## Sc₅Pd₄In intermetallic (space group P4/mmm)
r²SCAN results
volume-specific absorption cross-section σ_abs/V of a small sphere in H₂O (400–700 nm): 26 μm²/μm³
volume-specific absorption cross-section σ_abs/V of a small sphere in H₂O (700–1350 nm): 8.0 μm²/μm³

## rubidium zinc antimonide (Rb₂Zn₅Sb₄) (space group Cmcm)
r2SCAN+rVV10 results
volume-specific absorption cross-section σ_abs/V of a small sphere in H₂O (400–700 nm): 7.9 μm²/μm³
volume-specific absorption cross-section σ_abs/V of a small sphere in H₂O (700–1350 nm): 1.9 μm²/μm³

## calcium nitride (Ca₃N₄) (space group C2/m)
r²SCAN results
volume-specific absorption cross-section σ_abs/V of a small sphere in H₂O (400–700 nm): 30 μm²/μm³
volume-specific absorption cross-section σ_abs/V of a small sphere in H₂O (700–1350 nm): 12 μm²/μm³

## Sr₂Au₄ZnIn₃ intermetallic (space group P4̄m2)
r²SCAN results
volume-specific absorption cross-section σ_abs/V of a small sphere in H₂O (400–700 nm): 24 μm²/μm³
volume-specific absorption cross-section σ_abs/V of a small sphere in H₂O (700–1350 nm): 4.5 μm²/μm³

## CuZn₅ intermetallic (space group Cm)
r²SCAN results
volume-specific absorption cross-section σ_abs/V of a small sphere in H₂O (400–700 nm): 6.8 μm²/μm³
volume-specific absorption cross-section σ_abs/V of a small sphere in H₂O (700–1350 nm): 4.8 μm²/μm³

## HfTiMoCu (space group F-43m)
r²SCAN results
volume-specific absorption cross-section σ_abs/V of a small sphere in H₂O (400–700 nm): 13 μm²/μm³
volume-specific absorption cross-section σ_abs/V of a small sphere in H₂O (700–1350 nm): 3.9 μm²/μm³

## Tm2RuB6 (space group Pbam)
r²SCAN results
volume-specific absorption cross-section σ_abs/V of a small sphere in H₂O (400–700 nm): 10 μm²/μm³
volume-specific absorption cross-section σ_abs/V of a small sphere in H₂O (700–1350 nm): 2.9 μm²/μm³

## SrMg5Si2 (space group Immm)
r²SCAN results
volume-specific absorption cross-section σ_abs/V of a small sphere in H₂O (400–700 nm): 10 μm²/μm³
volume-specific absorption cross-section σ_abs/V of a small sphere in H₂O (700–1350 nm): 4.1 μm²/μm³

## Mg4RuGa5 (space group I4mm)
r²SCAN results
volume-specific absorption cross-section σ_abs/V of a small sphere in H₂O (400–700 nm): 9.7 μm²/μm³
volume-specific absorption cross-section σ_abs/V of a small sphere in H₂O (700–1350 nm): 2.6 μm²/μm³

## CaBi₅ intermetallic (space group Cmmm)
r2SCAN+rVV10 results
volume-specific absorption cross-section σ_abs/V of a small sphere in H₂O (400–700 nm): 10 μm²/μm³
volume-specific absorption cross-section σ_abs/V of a small sphere in H₂O (700–1350 nm): 2.7 μm²/μm³

## scandium hafnium zirconium nitride (Sc₃HfZr₂N₆) (space group C2/m)
r²SCAN results
volume-specific absorption cross-section σ_abs/V of a small sphere in H₂O (400–700 nm): 42 μm²/μm³
volume-specific absorption cross-section σ_abs/V of a small sphere in H₂O (700–1350 nm): 3.4 μm²/μm³

## scandium ruthenium silicide (Sc₆Ru₅Si) (space group Cmmm)
r²SCAN results
volume-specific absorption cross-section σ_abs/V of a small sphere in H₂O (400–700 nm): 14 μm²/μm³
volume-specific absorption cross-section σ_abs/V of a small sphere in H₂O (700–1350 nm): 6.8 μm²/μm³